DFT results

CoTiAl in #107 / MACE-MPA-0 (machine-learned potential) / elastic constant C44 63.32 GPa / Poisson's ratio (Hill average) 0.328 / longitudinal speed of sound in a polycrystal 6.207 km/s / transverse speed of sound in a polycrystal 3.143 km/s / elastic Debye temperature 436.4 K
SrSiSb in R3 / PET-OMAD-S (machine-learned potential) / energy of formation -0.38 eV/atom
HfSnGe2O8 in #119 / DFT-PBE / hole mass (harmonic mean over directions) 2.625 m_e
GaAlB2P4 in Pmm2 / rVV10 / hole mass (harmonic mean over directions) 0.731 m_e